{"compound": "orthorhombic FeK2Mn2S4", "space_group": "No. 21", "method": "PBE", "maximum local magnetic moment [Bohr magnetons]": 3.52, "magnetic polarization J [T]": 0.00}
{"compound": "cubic F3MgMn", "space_group": "No. 221", "method": "r2SCAN+U", "volumetric mass density [g/cm³]": 3.53, "E_compound − E_competing phases [meV/atom]": 469}